DFT results

Zn<sub>5</sub>S<sub>4</sub>Se in R3m, No. 160
functional: HSE03
calculated direct gap E<sub>g</sub>,dir: 2.451 eV
direction-averaged hole mass m<sub>h</sub> (harmonic mean): 0.432 m_0